DFT results

Sr4SbNbO8 (C2/m) was studied in PBE, where its mean distance between the antimony site and the 6 closest atoms equals 2.239 Å.
Within optB88-vdW, SnGeSSe (Pmc2$_{1}$, #26) (-2% (001) biaxial strain) is found to have an orientationally averaged effective hole mass (harmonic average) of 0.352 m0, a ΔE vs. the undeformed cell of 5.212 meV per atom and a ⟨σ$_{∥}$⟩ (tension positive) of -1.682 GPa.
Within LDA, an atomically thin sheet of HfSSe (biaxial strain ε$_{∥}$ = +2.4%) is found to have a calculated band gap of 0.71 eV.
Within EAM (force field), WMoAl$_{10}$ (P312, #149) (+1.5% [1$\bar{1}$00] uniaxial strain, lateral dimensions fixed) is found to have a ΔE vs. the undeformed cell of 1.173 meV per atom and an axial stress under uniaxial loading (tensile positive) of 1.334 GPa.
SnTe$_{2}$ (P6$_{3}$mc, #186) was studied in LDA, where its density of states within about 0.2 eV of the Fermi energy equals 0.555 states/eV per atom.
A sheet of Ge4SSe7 was studied in PBE (remark: doubtful), where its E$_{vac}$ − E$_{F}$ equals 5.70 eV.
An atomically thin sheet of VOCl (biaxial strain ε$_{∥}$ = -2%) was studied in HSE06 (remark: doubtful: this k-mesh is coarse for a metal), where its electron affinity equals 4.71 eV.
Within LDA, Al$_{3}$P$_{2}$As (P$\bar{3}$m1, #164) (+3% (0001) biaxial strain) is found to have a density of states within about 0.2 eV of the Fermi energy of 0.366 states/eV per atom.